DFT results

We ran r²SCAN+rVV10 on cubic zirconium nickel antimonide (Zr3Ni3Sb4) [I-43d, no. 220] and found that its B_0 is 133 GPa.
When wurtzite-derived orthorhombic ZnSnN2 [Pna2_1, no. 33] is calculated with G₀W₀@r²SCAN, before the exciton, the calculated E_g (G0W0, no excitonic correction) is 1.26 eV.
When AlTiN2 [P4/mmm] is calculated with r²SCAN, the inverse absorption coefficient α⁻¹ at 30.4 nm from time-dependent density functional theory is 13.2 nm, the inverse absorption coefficient α⁻¹ at 58.4 nm from time-dependent density functional theory is 6.4 nm, the TDDFT reflectance at 30.4 nm is 1.57 % and the TDDFT reflectance at 58.4 nm is 25.6 %.
We ran r²SCAN on rhombohedral In3SiO6 [R-3, no. 148] and found that its line resistivity at 8 nm linewidth and 300 K (square cross-section, r2SCAN) is 111.5 uOhm cm.
We ran r²SCAN, for the best-conducting or the mean polarisation on XA-type Fe2CoSi (remark: above a zero of ε1 at 0.99 eV that is too damped to count) and found that its ħω_p of the lowest plasmon (most conductive polarisation or polarisation average) is 21.88 eV.
When Zr2TiSi2 [P4/mbm] is calculated with r²SCAN, the largest local moment is 0.78 Bohr magnetons, the spontaneous magnetization is 0.00 T, the magnitude of the spin polarisation of the Fermi-level density of states is 0.00 % and the energy of the lowest non-ferromagnetic order relative to the ferromagnetic state is -31 meV per magnetic atom.
We ran HSE06 on rhombohedral K2Cd(CO3)2 [R-3m, no. 166] and found that its calculated minimum direct band gap is 4.56 eV.
When orthorhombic Ta3VRu2 intermetallic [Cmmm, no. 65] is calculated with r²SCAN, the total magnetic moment per atom is 0.00 μB per atom.
When Heusler ErAu2In is calculated with PBEsol, the crystallographic density D_x is 14.03 g/cm^3, the formation energy with respect to competing phases is -23 meV/atom and the electronic density of states at the Fermi level N(E_F) is 0.39 per eV per atom.
When tetragonal hafnium tantalum silicide (Hf2TaSi2) [P4/mbm, no. 127] is calculated with r²SCAN, the crystallographic density D_x is 11.54 g/cm^3, the formation energy with respect to competing phases is -27 meV/atom, the atomisation energy per atom is 6.84 eV atom⁻¹ and the electronic density of states at the Fermi level N(E_F) is 0.31 per eV per atom.
When tetragonal strontium rhodium oxide (Sr3Rh2O7) [I4/mmm, no. 139] is calculated with r²SCAN (remark: the magnetic order is undecided), the total magnetic moment per atom is 0.18 μB per atom.
We ran HSE06 on chalcopyrite AgInSe2 [I-42d, no. 122] and found that its calculated minimum direct band gap is 0.93 eV. As measured, it has a band gap of 1.24 eV (chalcopyrite, 300 K).